First-principles data

BeIn2SiN4 (space group I-42m), (110) surface by DFT (r2SCAN) -> ionization potential (IP) 5.09 eV
h-YInO3, (11-20) surface by PET-MAD, on structures that it relaxed and DFT didn't (remark: on (11−20), with the saddle 0.81 eV below the gas) -> dissociative adsorption barrier of gas-phase H2O (MLIP, on MLIP-relaxed structures) 0.00 eV